Computed values

formula; symmetry; functional; colour CIELAB (L*); colour CIELAB (a*); colour CIELAB (b*); colour CIELAB (C*)
TiSb2; No. 12; r2SCAN; 76; 0.00; 0.00; 0.00
InZrSe2; No. 12; r2SCAN+rVV10; 70; -4; 5; 6
SrRh2Bi2; No. 11; r2SCAN; 76; 0.00; 15; 15
Sc5PdIn4; No. 123; r2SCAN; 74; -1; -1; 2
ZrNiIn; P-62m; r2SCAN; 80; 0.00; 2; 2
Ni3P2; No. 12; r2SCAN; 74; 1; 5; 5
Sc3PbC; No. 221; r2SCAN; 73; 1; 5; 5
CaZn3Al4; No. 123; r2SCAN; 82; -5; -3; 6
Sr2MnRhO6; I4/m; r2SCAN+U; 59; 5; 3; 6
LuZn3; No. 62; r2SCAN; 80; 2; 0.00; 2
LaMg5Sb4; No. 164; r2SCAN+rVV10; 68; -2; -5; 6
Ti2NiPd6; No. 69; r2SCAN; 81; 1; -4; 4
HfP2; No. 140; r2SCAN; 70; 0.00; -4; 4
Fe5Pt; No. 65; r2SCAN; 80; 1; 5; 5
WCoP8; No. 163; r2SCAN; 75; 1; 1; 1
Ca12Pd6Bi; No. 204; r2SCAN; 74; -7; -1; 7
Zr4PN3; No. 194; r2SCAN; 88; -5; 15; 16
Zn4GaAl4; I4/mmm; r2SCAN; 93; -2; -3; 3
Ba2Pd6BSb; R-3m; r2SCAN; 75; 2; 9; 9
BaMg4Zn4; P42/nmc; r2SCAN; 85; 0.00; -3; 3
YPt10Bi; No. 47; r2SCAN; 83; 0.00; 3; 3
YIrSn; No. 62; r2SCAN; 71; -2; -3; 4
Cu2AgIn; No. 225; r2SCAN; 79; 40; 10; 41
YGa2Al; No. 63; r2SCAN; 82; 1; 0.00; 1
ZrAu9; No. 12; r2SCAN; 81; 1; 1; 2
Rh4IrPt3; No. 12; r2SCAN; 91; 0.00; 2; 2
Sr2PtAu; No. 38; r2SCAN; 72; 0.00; 2; 2
La2Pd3Al2; Cmcm; r2SCAN; 75; 1; 1; 2
Li3NdSb2; No. 164; r2SCAN; 69; 4; -1; 4
AgAl7; No. 69; r2SCAN; 93; -1; -1; 1
Sr3Rh2O7; No. 139; r2SCAN; 59; -4; 3; 5
Ca2MgGa7; No. 115; r2SCAN; 83; -2; 1; 2